Calculated properties

Crystal & Space group & System & Theory & Result \\
\hline
ferroelectric lithium metatantalate & #161 & Ag$_{Ta}$ & DD-RSH-CAM & distance from the Ag atom to its nearest neighbour, O (charge -4) 2.20 Å; displacement of the Ag atom from the lattice site (charge -4) 0.19 Å \\
α-tellurium(IV) oxide & - & Ag$_{Te}$ & HSE06 & distance from the Ag atom to its nearest neighbour, O (charge +1) 2.19 Å; displacement of the Ag atom from the lattice site (charge +1) 0.37 Å; distance from the Ag atom to its nearest neighbour, O (charge -2) 2.11 Å; displacement of the Ag atom from the lattice site (charge -2) 0.37 Å; distance from the Ag atom to its nearest neighbour, O (charge -3) 2.34 Å; displacement of the Ag atom from the lattice site (charge -3) 0.48 Å \\
rhombohedral barium metatitanate & #160 & Ag$_{i}$ & HSE06 & distance from the Ag atom to its nearest neighbour, O (charge +3) 1.96 Å; distance from the Ag atom to its nearest neighbour, O (charge +2) 2.09 Å; distance from the Ag atom to its nearest neighbour, O (charge +1) 2.10 Å \\